Calculated properties

1. amorphous indium gallium oxide with an atomic In:Ga ratio of 1:2, O atom (bonded to 3 Ga; 2.36 Å from the defect) at an O vacancy (charge 0; the missing O was bonded to 3 Ga; nearest metals Ga at 1.5 Å, Ga at 1.5 Å, Ga at 2.4 Å, Ga at 3.0 Å and Ga at 3.0 Å): HSE06 on r²SCAN geometries (remark: such values missed their lab check; a learned potential made the glass) NQCC C_Q for ¹⁷O 6.53 MHz
2. amorphous indium zinc oxide with an atomic In:Zn ratio of 5:1, O atom (bonded to 3 In at 2.00 to 2.12 Å), defect-free, melt-quenched sample 5: r²SCAN (remark: such values missed their lab check; a learned potential made the glass) NQCC C_Q for ¹⁷O 5.33 MHz, η (EFG) 0.01
3. amorphous In-Ga-Zn oxide (In:Ga:Zn = 4:1:1), O atom (bonded to 2 In and 1 Ga; 3.57 Å from the defect) at an O vacancy holding one H (charge -1; as H on metal; the missing O was bonded to 2 In, 1 Ga and 1 Zn; nearest metals In at 1.7 Å, Ga at 1.8 Å, Zn at 2.3 Å, In at 2.5 Å and Zn at 3.8 Å): LAK on r²SCAN geometries (remark: such values missed their lab check; a learned potential made the glass; metals trap two of the electrons, and in HSE06 such forms are almost never as stable as charge +1) NQCC C_Q for ¹⁷O 4.43 MHz
4. amorphous gallium zinc oxide with an atomic Ga:Zn ratio of 1:2, O atom (bonded to 1 Ga and 3 Zn at 1.86 to 2.09 Å), defect-free, melt-quenched sample 4: HSE06 on r²SCAN geometries (remark: such values missed their lab check; a learned potential made the glass) NQCC C_Q for ¹⁷O -2.89 MHz
5. amorphous indium zinc oxide with an atomic In:Zn ratio of 2:1, O atom (of a hydroxyl; neighbours Zn at 1.93 Å (which has 4 O), Zn at 2.19 Å (5 O), In at 2.44 Å (6 O); H at 0.986 Å; 0.99 Å from the defect) at interstitial H (charge -1; as a hydroxyl; nearest metals Zn at 2.5 Å, Zn at 2.6 Å, In at 2.7 Å, In at 2.8 Å and In at 2.9 Å): r²SCAN (remark: such values missed their lab check; a learned potential made the glass; metals trap two of the electrons, and in HSE06 such forms are almost never as stable as charge +1; includes a lasting rearrangement of the glass) NQCC C_Q for ¹⁷O -4.38 MHz, η (EFG) 0.81
6. amorphous gallium zinc oxide with an atomic Ga:Zn ratio of 1:1, O atom (bonded to 1 Ga and 3 Zn at 1.90 to 2.22 Å), defect-free, melt-quenched sample 6: HSE06 on r²SCAN geometries (remark: such values missed their lab check; a learned potential made the glass) NQCC C_Q for ¹⁷O -2.33 MHz
7. amorphous 10:1:1 indium-gallium-zinc oxide, O atom (bonded to 2 Ga and 1 Zn; 2.69 Å from the defect) at interstitial H (charge +1; as a hydroxyl; nearest metals Zn at 2.5 Å, In at 2.7 Å, In at 2.8 Å, In at 2.8 Å and In at 3.4 Å): HSE06 on r²SCAN geometries (remark: such values missed their lab check; a learned potential made the glass) NQCC C_Q for ¹⁷O 3.69 MHz
8. amorphous In-Ga-Zn oxide (In:Ga:Zn = 1:3:2), O atom (bonded to 2 Ga and 1 Zn; 3.55 Å from the defect) at interstitial H (charge +1; as a hydroxyl; nearest metals Ga at 2.4 Å, Zn at 2.6 Å, In at 3.0 Å, Ga at 3.1 Å and Zn at 3.3 Å): HSE06 on r²SCAN geometries (remark: such values missed their lab check; a learned potential made the glass) NQCC C_Q for ¹⁷O -3.86 MHz
9. amorphous In-Ga-Zn oxide (In:Ga:Zn = 1:4:1), O atom (bonded to 1 In and 2 Ga at 1.87 to 2.10 Å), defect-free, quenched sample 6: r²SCAN (remark: such values missed their lab check; a learned potential made the glass) NQCC C_Q for ¹⁷O 6.68 MHz, η (EFG) 0.20
10. amorphous 2:1:3 indium-gallium-zinc oxide, O atom (bonded to 2 In, 1 Ga and 1 Zn; to 1 In, 1 Ga and 1 Zn without the defect; 2.88 Å from the defect) at interstitial H (charge -1; as a hydroxyl; nearest metals Zn at 2.5 Å, Zn at 2.6 Å, Zn at 2.6 Å, Ga at 2.7 Å and In at 2.7 Å): r²SCAN (remark: such values missed their lab check; a learned potential made the glass; it may ionize in a larger cell; metals trap two of the electrons, and in HSE06 such forms are almost never as stable as charge +1) NQCC C_Q for ¹⁷O -4.03 MHz, η (EFG) 0.57
11. amorphous indium zinc oxide with an atomic In:Zn ratio of 1:1, O atom (bonded to 4 In; 3.95 Å from the defect) at an O vacancy (charge +2; the missing O was bonded to 2 In and 2 Zn; nearest metals Zn at 2.1 Å, Zn at 2.2 Å, In at 2.3 Å, In at 2.8 Å and In at 3.3 Å): LAK on r²SCAN geometries (remark: such values missed their lab check; a learned potential made the glass) NQCC C_Q for ¹⁷O 2.35 MHz
12. amorphous Ga₂O₃ (a-Ga₂O₃), O atom (bonded to 3 Ga; 3.32 Å from the defect) at an O vacancy (charge +2; the missing O was bonded to 3 Ga; nearest metals Ga at 1.9 Å, Ga at 2.1 Å, Ga at 2.4 Å, Ga at 3.5 Å and Ga at 3.5 Å): LAK on r²SCAN geometries (remark: such values missed their lab check; a learned potential made the glass) NQCC C_Q for ¹⁷O 4.90 MHz